Simulation summary

| formula | case | theory | remark | 70 eV total electron ionisation (EI) cross-section [Å²] | 100 eV total electron ionisation (EI) cross-section [Å²] | 200 eV total electron ionisation (EI) cross-section [Å²] | 500 eV total electron ionisation (EI) cross-section [Å²] | 1000 eV total electron ionisation (EI) cross-section [Å²] |
|---|---|---|---|---|---|---|---|---|
| gaseous CH2BrI | name: bromoiodomethane | binary-encounter-Bethe (BEB) theory on G0W0 levels//ωB97X-D3(BJ) | not checked against measurements | 12.5 | 11.6 | 8.56 | 4.76 | 2.82 |
| gaseous Se(iPr)2 | name: diisopropylselenium | binary-encounter-Bethe (BEB) theory on G0W0 levels//ωB97X-D3(BJ) | not checked against measurements | 22.8 | 21.7 | 16.7 | 9.59 | 5.75 |
| gaseous CrO2H(NMe2) | name: (dimethylamido)hydridodioxochromium | binary-encounter-Bethe (BEB) theory on Hartree-Fock orbitals with an ωB97M-V threshold | not checked against measurements; its ionization threshold is unsure | 12.5 | 12.7 | 10.8 | 6.70 | 4.16 |
| gaseous CBr2I2 | name: dibromodiiodomethane | binary-encounter-Bethe (BEB) theory on G0W0 levels//ωB97X-D3(BJ) | not checked against measurements | 21.2 | 19.5 | 14.3 | 7.91 | 4.67 |